crystal  case  functional  remark  result
bare CoO(100)  ligand transfer O* + Hhfac → O-H* + hfac*, which hands hfac to a top Co atom (originally bonded to 5 O), 1.42 nm² cell  rev-vdW-DF2//r2SCAN+rVV10  not checked against measurements; a structure isn't fully relaxed  reaction energy (from the separated reactants to the product) -1.52 eV
bare NiSi(010), in the setting Pnma, whose b is the shortest axis  surface Si atom (bonded to 6 Ni and Si, and to Mo of the adsorbate; 1.1 Å below the adsorbate-free surface's top heavy atom) beside intact adsorbed MoO2Cl2, coverage 0.89 per nm²  r2SCAN ΔSCF on r2SCAN+rVV10 geometries  its lab check passed, but had no case like this; the thin slab distorts; the surface is metastable, as it has a lower form  core-level Si 2p3/2 binding energy (from the Fermi level, calibrated to one measured line) 99.50 eV; core-level Si 2p3/2 binding-energy shift (relative to the substrate's own line) -0.06 eV; initial-state part of the Si 2p3/2 shift (relative to the substrate's own line) -0.08 eV; final-state (screening) part of the Si 2p3/2 shift (relative to the substrate's own line) 0.02 eV
single Ti adatom on a free-standing h-BN monolayer containing a single B vacancy  -  HSE06+rVV10 on r2SCAN+rVV10 geometries  not checked against measurements; leaving the opening costs more  barrier to pass through the sheet from where it lands 1.27 eV
complexation equilibrium [Ag(H$_{2}$O)$_{4}$]⁺ + C$_{3}$H$_{3}$N$_{2}$⁻ ⇄ [Ag(C$_{3}$H$_{4}$N$_{2}$)(OH)] + 3 H$_{2}$O in water  ligand, in any protonation state: imidazole  r2SCAN-D4/SMD//B3LYP-D4 with 12 explicit outer waters  the same calculation in ωB97M-V/SMD missed its lab check; the method's mean absolute error on like measurements is 1.9 log units  log10 of the binding constant at 25 °C 8.5
the gas-phase ion-pair formation e⁻ + GaF2(NH2) → GaF(NH2)⁺ + F⁻ + e⁻  -  B2GP-PLYP-D3(BJ)//ωB97X-D3(BJ)  not checked against measurements  thermochemical threshold energy at 0 K 9.91 eV
amorphous In-Zn oxide (In:Zn = 2:1)  O vacancy (charge +1; the missing O was bonded to 4 In; nearest metals In at 1.7 Å, In at 2.4 Å, In at 2.5 Å, In at 2.8 Å and Zn at 3.6 Å)  LAK on r2SCAN geometries  not checked against measurements; a learned potential made the glass; it may ionize in a larger cell; this form is never the stable one in HSE06  standard deviation of the whole ESR pattern from In, Ga and H hyperfine splittings 409.6 mT; standard deviation of the whole ESR pattern from In, Ga and H hyperfine splittings (without the nucleus that adds most) 11.3 mT; participation ratio of the spin (as a share of a cell of about 170 atoms) 0.040
freestanding HfO$_{2}$ membrane with ($\bar{1}$11) faces and 6 cation layers, derived from the monoclinic P21/c polymorph  2×1 cell, bare, doped with 1 Si for Hf per 87 Å² cell, dopants in the middle layers  PBEsol on r2SCAN+rVV10 geometries  not checked against measurements  solution energy (taking up α-cristobalite and giving off monoclinic HfO2) 2.164 eV per Si; magnitude of the change on doping in the vacuum-level step 0.21 eV
a-GaZnO (Ga:Zn = 5:1)  O atom (bonded to 3 Ga; 3.42 Å from the defect) at interstitial H (charge +1; as a hydroxyl; nearest metals Zn at 2.4 Å, Ga at 2.6 Å, Ga at 2.6 Å, Zn at 2.8 Å and Zn at 2.8 Å)  HSE06 on r2SCAN geometries  such values missed their lab check; a learned potential made the glass  quadrupole coupling C_Q of ¹⁷O 6.27 MHz
a-SiO$_{2}$ (4.1 OH/nm²)  reaction [C4H10O2Si]H* + HfCl4 → [C4H10O2Si]HfCl3* + HCl at a full inhibitor layer of butyltrihydroxysilane (bound by Si(nBu)(OH)3 + H* → SiC4H11O2* + H2O; 2.8 per nm²), 1.45 nm² cell, gas at 10 Pa  transition-state theory on optB88-vdW//r2SCAN+rVV10  not checked against measurements; one patch of a glass that a learned potential made; the slab has a lower form; with estimated vibrations  log10 of the net rate per site in s⁻¹, ignoring competing reactions (150 °C) 4.0; log10 of the net rate per site in s⁻¹, ignoring competing reactions (250 °C) 4.1; log10 of the net rate per site in s⁻¹, ignoring competing reactions (350 °C) 4.1
bare Ru(0001)  reaction HfI4 → HfI3* + I* at a full inhibitor layer of trimethoxy(propyl)silane (bound by Si(nPr)(OMe)3 → SiC6H15O3* + ½ H2; 1.9 per nm²), 1.57 nm² cell, gas at 10 Pa  transition-state theory on rev-vdW-DF2//r2SCAN+rVV10  not checked against measurements; from a constrained structure, not a true saddle; other bonds change too; the inhibitors move aside, over an unknown barrier; the top may be a constrained point on the way into the layer; with estimated vibrations  log10 of the reverse rate constant in s⁻¹ (250 °C) -9.6
Hf(SH)(g) + e⁻ → Hf(g) + SH⁻(g)  -  B2GP-PLYP-D3(BJ)//ωB97X-D3(BJ)  not checked against measurements; spin-contaminated; an atom's spin-orbit lowering may be too small; the neutral has a lower form  thermochemical threshold energy at 0 K 1.62 eV
wurtzite-type GaN with magnesium substituted on 8.33% and hafnium on 8.33% of the cation sites  (0001) film at 0% biaxial strain, one quasi-random Ga40Mg4Hf4N48 cell, single domain  r2SCAN+rVV10  not checked against measurements  piezoelectric constant e33 1.25 C/m²; piezoelectric constant e31 -0.50 C/m²; piezoelectric constant e15 -0.30 C/m²; piezoelectric constant e31,f of a clamped film -0.91 C/m²